DFT results

According to ωB97M-V//ωB97X-D3(BJ), the gas-phase dissociation Se(OH)(OMe)⁻ → Se(OH) + OCH3⁻ (remark: not checked against measurements) has a 0 K dissociation energy of 1.59 eV.
At the HSE06-D3//r2SCAN+rVV10 level, GaEt3 adsorbed on hydroxylated α-Al2O3(0001), with 15.3 bridging OH per nm² (coverage 0.73 per nm², intact) (remark: not checked against measurements) shows an E_slab+ads − E_slab − E_ads,free of -1.35 eV.
According to rev-vdW-DF2, the dissociation of adsorbed MoI into adsorbed Mo and I on Mo(110) (remark: this method puts whole depositions too far uphill) has an energy change of the surface reaction, each species adsorbed on its own of -0.11 eV.
At the LAK + Boltzmann transport with a constant mean free path level, Li4Ba3Sb4 (Immm) (r2SCAN-optimized geometry with lattice parameters a < b < c) (remark: not checked against measurements; without dispersion, so weakly bound layers or chains may lie too far apart; its Fermi surface is small, so slight doping could change this greatly; it has a gap, or nearly one, in some functional, so may be no metal) shows a transverse ordinary magnetoresistance Δρ/ρ_0 (three-axis mean, B × mean free path = 100 T·nm) of 5.0 %, a transverse ordinary magnetoresistance Δρ/ρ_0 (three-axis mean, B × mean free path = 1000 T·nm) of 250 %, an orbital contribution to the longitudinal magnetoresistance at Bλ = 100 T nm, averaged over x, y and z of 0.21 % and an orbital contribution to the longitudinal magnetoresistance at Bλ = 1000 T nm, averaged over x, y and z of 1.5 %.
According to transition-state theory on optB88-vdW//r2SCAN+rVV10 (no better than guessing on published processes), the initial uptake of tetrakis(dimethylamido)hafnium after the inhibitor C6H6 (100 Pa; a full layer wherever it stays) on bare Ru(0001) surface relative to amorphous HfO2 with 6.7 OH nm⁻² (precursor pressure of 10 Pa) (remark: r2SCAN+rVV10 missed its lab check on sticking probabilities; first steps on ideal surfaces, not a film's selectivity; one patch of a glass that a learned potential made; this approach missed its lab check on selectivity; uptake on Ru(0001) is rough) has a log10 of the uptake rate ratio of Ru(0001) to HfO2 at 150 °C of -16.3.
According to HSE06 on r2SCAN geometries, a Ga atom (bonded to 4 O; 3.92 Å from the defect) at interstitial H (charge +1; as a hydroxyl; nearest metals In at 2.7 Å, Ga at 2.7 Å, In at 2.7 Å, Ga at 2.8 Å and In at 2.9 Å) in a-In-Ga-O (cation ratio In:Ga = 1:1) (remark: such values missed their lab check; a learned potential made the glass; includes a lasting rearrangement of the glass) has a NQCC C_Q for Ga-71 of 8.9 MHz.
At the LAK on r2SCAN geometries level, an O atom (bonded to 1 In and 2 Zn; 2.64 Å from the defect) at an O vacancy holding one H (charge +1; as H on metal; the missing O was bonded to 2 In and 2 Zn; nearest metals Zn at 2.0 Å, In at 2.2 Å, Zn at 2.2 Å, In at 2.3 Å and Ga at 3.7 Å) in non-crystalline In–Ga–Zn oxide with [In]:[Ga]:[Zn] = 5:1:6 (remark: such values missed their lab check; a learned potential made the glass) shows a ¹⁷O NMR quadrupolar coupling parameter C_Q of 3.99 MHz.
At the r2SCAN-D4//ωB97X-D3(BJ) level, the dissociation of an isolated TeCl(SH) molecule into Te(SH) and Cl⁻ upon capture of a free electron (remark: not checked against measurements) shows a 0 K thermochemical limit for the reaction of -0.98 eV.
At the HSE06 on r2SCAN geometries level, an O atom (neighbours Ga at 1.84 Å (which has 4 O), Zn at 1.96 Å (4 O), In at 2.01 Å (5 O); 2.9 Å from the defect) at an O vacancy holding one H (charge +1; as H on metal; the missing O was bonded to 2 In and 2 Zn; nearest metals Zn at 1.7 Å, In at 2.5 Å, In at 2.7 Å, Zn at 2.8 Å and Ga at 3.1 Å) in non-crystalline In–Ga–Zn oxide with [In]:[Ga]:[Zn] = 5:1:3 (remark: such values missed their lab check; a learned potential made the glass; includes a lasting rearrangement of the glass) shows a ¹⁷O NMR quadrupolar coupling parameter C_Q of 4.93 MHz and an asymmetry η_Q of the quadrupole coupling tensor of 0.49.
At the HSE06 ΔSCF on r2SCAN+rVV10 geometries level, a Cl atom (in Cl4HMoO; bonded to Mo; one of 4 alike) of the adsorbed product of the step O-H* + MoOCl4 → O-MoCl4(OH)* on hydroxylated α-cristobalite SiO2(101) (single silanols, 4.9 OH/nm²) (surface concentration Γ = 0.61 nm⁻²) (remark: not checked against measurements; the product may have lower forms) shows a Cl 2p3/2 core-level shift with respect to Mo-bound Cl in gaseous MoOCl4 of -1.21 eV.
According to B3LYP-D4/C-PCM with 12 explicit outer waters, the [Ga(CHN4)(H2O)5]²⁺ complex in water (octahedral, singlet, ligand bound by 1 ring N; ligand, in any protonation state: tetrazolate) has an average Ga–N(ring) bond length of 2.033 Å, a mean Ga–O(water) bond distance of 2.009 Å, a H-bond count with outer waters (solute as donor) of 10 and a number of H-bonds accepted by the solute from the outer waters of 2.
According to ωB97M-V/SMD//B3LYP-D4 with no outer waters, the aqueous conversion of [Co(C2H6O7P2)(H2O)4] (octahedral, quartet, ligand bound by 2 phosphoryl O, protonated at alcohol O and phosphoryl O ×2) to [Co(C2H6O7P2)(H2O)3] (octahedral, quartet, ligand bound by 1 alcohol OH and 2 phosphoryl O, protonated at coordinated alcohol O and phosphoryl O ×2) (balanced by liquid water; ligand, in any protonation state: 1-hydroxyethane-1,1-diphosphonate) (remark: not checked against measurements) has a standard free energy change ΔG° at 25 °C of 3.7 kJ/mol.
According to transition-state theory with Eckart tunneling on PBE0-D3(BJ)//ωB97X-D3(BJ), the gas-phase ligand exchange Rh(CH2CHCHCH2)Cp + AlCl3 → Rh(CH2CHCHCH2)Cl + AlCpCl2 (remark: not checked against measurements; in ωB97M-V at 300 °C it's limited by the products' separation, so only an upper bound; overstated, as the saddle lies below the reactants) has a log10 k at 100 °C (high-pressure limit, k in cm³ molecule⁻¹ s⁻¹) of -27.3, a log10 k at 200 °C (high-pressure limit, k in cm³ molecule⁻¹ s⁻¹) of -23.2, a log10 k at 300 °C (high-pressure limit, k in cm³ molecule⁻¹ s⁻¹) of -20.5 and a log10 k at 400 °C (high-pressure limit, k in cm³ molecule⁻¹ s⁻¹) of -18.6.
According to rev-vdW-DF2, CHCHCCCHC_ads on iridium (211) (remark: this method missed its lab check) has a formation energy referenced to gas-phase CH4 and H2 of 5.79 eV.
According to DFT-HSE06, an O vacancy holding one H in amorphous In-Zn oxide (In:Zn = 1:3) (mean over 9 sites with 1 In + 3 Zn around the site) (remark: a learned potential made the glass; not checked against measurements; the RPA puts such levels lower in energy; some of its traps are shallow in r2SCAN, and may ionise in a larger cell) has a (-1/+1) thermodynamic transition level below the conduction band edge of -0.98 eV.
At the ωB97M-V without VV10//ωB97X-D3(BJ) level, gaseous RhH(PF3)3 (name: hydridotris(trifluorophosphine)rhodium) shows an electric dipole moment of 0.17 D.
According to r2SCAN+rVV10, wurtzite Al0.67Sc0.33N with Y on 16.7% of the cation sites ((0001) film at +2% biaxial strain, one quasi-random Al24Sc16Y8N48 cell) (remark: not checked against measurements) has a static k value perpendicular to the c-axis at fixed strain of 11.02 and a static dielectric constant along c at fixed strain of 18.51.
At the RPBE//r2SCAN+rVV10 level, the reaction H2O(g) + CH3* → OH* + CH4(g) (exchange with a surface group; the molecule's H atom bonds to the surface group's C atom, and the rest of the molecule stays on the surface) at a surface Ga atom on otherwise clean GaN(11-20) (a neighbouring N bears H, 1.14 nm² cell) (remark: not checked against measurements; the saddle covers only part of the step) shows an intrinsic activation energy (adsorbed state to transition state) of 1.35 eV, an energy of the transition state with respect to the infinitely separated reactants of 0.48 eV and an overall ΔE‡ including the desorption step (greatest rise from any state to any that follows it) of 1.35 eV.
At the LAK on r2SCAN geometries level, an O atom (bonded to 1 In and 2 Ga at 1.85 to 2.10 Å) (the lower in coupling of 2 such) in non-crystalline In–Ga–Zn oxide with [In]:[Ga]:[Zn] = 1:2:1 (non-defective cell, melt-quench realization 2) (remark: such values missed their lab check; a learned potential made the glass) shows a ¹⁷O NMR quadrupolar coupling parameter C_Q of 4.09 MHz.
According to LC-ωPBE + transition-state theory with a kT/h prefactor, a silicon dangling bond with back bonds to two silicon atoms and one oxygen atom near the interface of HfO2/nitrided SiO2 on (001) silicon (0.4 Å into the Si from interface 4, the lower (001) face of Si against SiO2, total charge 0, reaction: Si• + H2 → Si-H + H) (remark: one path at one site in one model; the released atom ends up bonded, not free; more than one step, with one saddle converged; the same calculation in HSE06 missed its lab check) has a log10 of the zero-point-energy-corrected forward reaction frequency in Hz (s⁻¹) at 125 °C of 2.6 and a log10 of the zero-point-energy-corrected forward reaction frequency in Hz (s⁻¹) at 400 °C of 7.1.
According to HSE06 ΔSCF on r2SCAN+rVV10 geometries, a Si atom (bonded to 3 H and N; one of 2 alike) of intact adsorbed trisilylamine on hydroxyl-covered monoclinic HfO2(-111) with OH densities of 2.3 nm⁻² (terminal) and 2.3 nm⁻² (bridging) (surface concentration Γ = 0.76 nm⁻²) (remark: its lab check passed, but had no case like this) has an E_B(Si 2p3/2) (adsorbate-free surface E_vac = 0, calibrated to one experimental line) of 105.55 eV.
At the r2SCAN+rVV10 level, one Na atom on a free-standing trigonal-prismatic (1H) WSe2 monolayer missing one Se atom from its upper face (landing site when arriving from above) (remark: this method missed its lab check) shows a z − z_mid, with z_mid the mid-plane of the sheet of 2.77 Å.
At the r2SCAN-D4/SMD//B3LYP-D4 with 12 explicit outer waters level, the aqueous equilibrium [Fe(NH3)4(H2O)2]²⁺ + NH3 ⇌ [Fe(NH3)5(H2O)]²⁺ + H2O (remark: the same calculation in ωB97M-V/SMD missed its lab check; the method's mean absolute error on like measurements is 1.9 log units; a species may have a lower form) shows a lg K for complex formation at 25 °C of -0.3.
According to r2SCAN+rVV10, a shorted capacitor of polar (Pca21) Hf0.5Zr0.5O2 (001) on Ti-ended TiN(111) and under W(110) (8 cation planes thick, ordered alloy, rock-salt TiN and bcc W strained to fit the film, abrupt single-domain model, polarization counted from cubic fluorite, polarized toward the top interface, at the interface that the polarization points away from) (remark: not checked against measurements) has a number of contacts from film Hf to electrode Ti, normalized by interface area of 13.9 per nm², a minimum distance between Hf in the film and Ti in the electrode of 2.96 Å and a mean contact distance between the film's hafnium and the electrode's titanium atoms of 3.48 Å.
According to DFT-PBEsol, Al-Zr divacancy in Al3Zr (Pm-3m) (remark: the same calculation in r2SCAN missed its lab check on diffusion in compounds; a lower path may exist) has an activation energy for migration of 2.31 eV, a sum of defect formation energy and migration barrier, stoichiometric crystal at 300 °C of 3.81 eV and a migration energy referenced to the lowest-energy metastable state on the migration path of 2.20 eV.
At the RPBE ΔSCF on r2SCAN+rVV10 geometries level, a C atom (bonded to H, N and 2 C; one of 2 alike) of intact adsorbed SiH3(NiPr2) on O(2×2)/Ru(0001) surface with hcp-site O at 1/4 ML coverage (surface concentration Γ = 0.99 nm⁻²) (remark: its lab check passed, but had no case like this; at best metastable, as a reacted form is lower; the hole is probably overscreened in this small cell) shows a BE(C 1s) relative to the Fermi edge with single-line experimental calibration of 285.77 eV.
According to PBE0-D3(BJ)//ωB97X-D3(BJ), the gas-phase dissociative ionization e⁻ + GeF(OH)3 → GeF(OH)2⁺ + OH + 2 e⁻ (remark: not checked against measurements) has a 0 K thermochemical limit for the reaction of 12.71 eV.
At the TASK level, near-interfacial V_O in an amorphous HfO2/InGa3Zn2O8 bilayer, both layers amorphous (0.7 Å deep in a-InGa3Zn2O8, measured from interface 1) (remark: one site in one model; shallow levels aren't counted; a nearby site is lower; a lower state of another sort isn't counted; a lower structure may be missing) shows a stable charge state at the VBM of amorphous InGa3Zn2O8 of 2 e and an equilibrium charge state at E_F = E_C in a-InGa3Zn2O8 of 0.00 e.
According to CCSD(T)//ωB97X-D3(BJ), the gas-phase dissociative ionization e⁻ + MoCl(OEt) → Mo(OEt) + Cl⁺ + 2 e⁻ (remark: not checked against measurements) has a 0 K thermochemical limit for the reaction of 17.24 eV.
At the DFT-PBEsol level, the band of the Si-H stretch of SiH bonded to three Si (4 modes per cell) on Si(100)-(2×1), with one NH2 and one H on each dimer, and every NH2 on the same side of the row (1.2 nm² cell) shows an intensity-weighted average harmonic wavenumber of 2066 cm^-1.
According to r2SCAN with HSE06 band edges, the point defect Zn_{La} in hexagonal lanthana (best-case growth conditions for incorporation, μ_Zn = -2.18 eV and μ_La = -7.53 eV with the elemental standard states as zero) (remark: not checked against measurements) has an E_form at the VBM (q = +1) of 0.70 eV, an E_form at the VBM (q = 0) of 2.35 eV, an E_form at the VBM (q = -1) of 3.13 eV, an E_form at the VBM (q = -2) of 8.01 eV, an E_form at the VBM (q = -3) of 12.31 eV and an energy of defect formation with the Fermi level at the gap centre of 0.49 eV.
According to DFT-r2SCAN, a Zn atom (bonded to 4 O; 2.56 Å from the defect) at interstitial H (charge +1; as a hydroxyl; nearest metals Zn at 2.6 Å, In at 2.6 Å, In at 2.8 Å, Zn at 2.8 Å and Ga at 3.0 Å) in non-crystalline In–Ga–Zn oxide with [In]:[Ga]:[Zn] = 1:1:2 (remark: such values missed their lab check; a learned potential made the glass; the sign means little, as η is near 1) has a ⁶⁷Zn quadrupolar coupling constant C_Q of 25.1 MHz and an asymmetry η_Q of the quadrupole coupling tensor of 0.98.